Calculated properties

Zr4MnRu3 (space group P4/mmm) / r2SCAN meta-GGA / absorptive part of the interband relative permittivity at 3 eV 17 / absorptive part of the interband relative permittivity at 5 eV 13